Calculated properties

Compound  Case  Method  Remark  q_Bader(reacting Si) at the TS [e]  q_Bader(reacting C) at the TS [e]  q_Bader(reacting F) at the TS [e]  q_Bader(reacting O) at the TS [e]
amorphous SiO2 with 4.1 Si-CH3 per nm²  etch step (*O)2Si(CH3)2 + HF(g) + H2O(g) → (*O)2SiF(CH3) + CH4(g) + H2O(g) (HF replacing CH3, with H2O as the proton's relay), at the Si that starts bonded to O at 1.64, O at 1.65, C at 1.84 and C at 1.85 Å, whose 1.85 Å bond breaks, 1.45 nm² cell  r2SCAN+rVV10  one patch of a glass that a learned potential made; one site of one small amorphous model; charges from the smooth valence density  3.06  -0.76  -0.86  -1.26